[r²SCANh] KLa2NiO5 (space group P21/c): theoretical least direct gap = 2.05 eV, density = 5.66 g/cm³
[DFT-HSE06] RaSrHf2O6 (space group P4/mmm): theoretical least direct gap = 5.45 eV
[HSE06+D3] VMoO5 (space group P4/n): theoretical least direct gap = 3.25 eV, density = 4.13 g/cm³ [observed: optical gap = 0.9 eV (direct allowed extrapolation, lower of two edges, photoacoustic spectroscopy)]
[DFT-HSE06] BaSr2Br6 (space group I4/mmm): theoretical least direct gap = 5.57 eV
[DFT-HSE06] Ba2LaAg5S6 (space group C2/m): theoretical least direct gap = 2.39 eV
[r²SCANh] Cs4BiO3I (space group R3m): theoretical least direct gap = 3.06 eV, density = 4.73 g/cm³
[DFT-HSE06] CaSnO3 (space group I4/mcm): theoretical least direct gap = 4.10 eV, density = 5.50 g/cm³, energy above competing phases = 65 meV/atom [observed: CaSnO3 (perovskite type, Pnma): density = 5.572 g/cm³ (X-ray cell volume)]
[DFT-HSE06] KSbF6 (space group P-31c): theoretical least direct gap = 7.95 eV
[DFT-HSE06] Na2Cu2PH (space group Pmmn): theoretical least direct gap = 1.57 eV, density = 2.87 g/cm³, energy above competing phases = 135 meV/atom
[DFT-HSE06] SbSI (space group I-4): theoretical least direct gap = 2.22 eV [observed: SbSI (phase not stated): smallest direct gap = 2.03 eV (thermoabsorption)]
[DFT-HSE06] TlCl (space group P-6m2): theoretical least direct gap = 3.22 eV [observed: TlCl (CsCl structure, Pm-3m): smallest direct gap = 3.41 eV (4.2 K, X6+ to X6-)]
[DFT-HSE06] Tl2PtF6 (space group P-3m1): theoretical least direct gap = 4.38 eV, density = 7.52 g/cm³, energy above competing phases = -95 meV/atom